Calculated properties

C4ErMn4 (space group #137) by DFT (PBE) → heat of formation 0.07 eV atom⁻¹